Simulation summary

compound  system  functional  remark  cleavage work within the Al3Sc film or substrate, leaving its interfacial layer attached [J m⁻²]
coincidence interface of Al3Sc(111) with Ru(0001)  coincidence lattice with 3:13 surface cells, θ = 16.1°, ε(Ru) = 2.7%, 2.7%  DFT-r2SCAN  not checked against measurements; an idealized interface  2.54